## Cd substituting for Al at the Σ7 (321)[-111] symmetric tilt grain boundary in fcc Al, GB coverage: 1 Cd/(0.30 nm²), loading: tension along the GB normal, T: 0 K, lateral lattice: fixed, bicrystal: 52 sites, min. width: 4.9 Å, GB spacing: 14 Å, strain reference: clean bicrystal length
r²SCAN results
Al–Al distance across the most strained bond at 0% strain: 3.00 Å
maximum void radius (center to nearest nucleus) at 0% strain: 2.2 Å